Computed values

We ran r2SCAN, Reuss's bound at 300 K on the uranium cobalt carbide UCoC<sub>2</sub> in P4/nmm, tetragonal and found that its Reuss bulk modulus K<sub>R</sub> at 300 K (r2SCAN) is 197.6 GPa.
When Ni<sub>5</sub>O<sub>4</sub>S in P6<sub>3</sub>/mmc, hexagonal is calculated with r2SCAN, Reuss's bound at 300 K, the Reuss bulk modulus K<sub>R</sub> at 300 K (r2SCAN) is 176.8 GPa.